First-principles data

According to r²SCAN+rVV10, the (11-20) surface of CaH3IO6 (R3) (remark: may be polar) has a surface energy γ of 0.80 J m-2.